According to HSE06, the lanthanum copper scandium sulfide La₂CuScS₅ (Pnma, no. 62) has a computed energy band gap of 1.35 eV.

According to HSE06, C9H14CdKN3O10 (P-1) has a computed energy band gap of 6.29 eV.

According to HSE06, the barium nickel palladium oxide BaNiPdO₄ (Imma, no. 74) has a computed energy band gap of 1.94 eV.

According to r²SCAN+rVV10, C₂H₁₂F₆N₆Zr (P1̄, no. 2) has a computed energy band gap of 5.41 eV.

At the HSE06 level, Na2PbHfTe4 (P2/m) shows a computed energy band gap of 0.74 eV.

At the HSE06 level, the potassium calcium copper chloride K₂CaCu₂Cl₆ (C2/m, no. 12) shows a computed energy band gap of 4.16 eV.

At the r2SCAN level, La₂Co₂Zn₁₅ intermetallic (R3̄m, no. 166) shows a computed energy band gap of 0.00 eV.

According to HSE06, Ge3(PO4)F3 (P1) has a computed energy band gap of 5.32 eV.

According to HSE06, C₁₆H₁₇BrN₂O₄ (P1̄, no. 2) has a computed energy band gap of 3.31 eV.

At the HSE06 level, CsLiUBr6 (P-31c) shows a computed energy band gap of 3.13 eV.

According to HSE06, the palladium bromide PdBr (R3̄m, no. 166) has a computed energy band gap of 0.00 eV.

At the HSE06 level, FrCoF6 (P-1) shows a computed energy band gap of 2.86 eV.

At the GW (G0W0 from r²SCAN) level, gittinsite (CaZrSi₂O₇) shows a computed energy band gap of 7.79 eV.

At the r2SCAN level, HfZr₂Cu₃Al₃ intermetallic (Amm2, no. 38) shows a computed energy band gap of 0.00 eV.

At the HSE06 level, the cesium zinc fluoride Cs₆ZnF₈ (R3̄, no. 148) shows a computed energy band gap of 7.07 eV.

According to HSE06, ordered Bi₂Te₂.₅S₀.₅ (Cm, no. 8) has a computed energy band gap of 0.85 eV.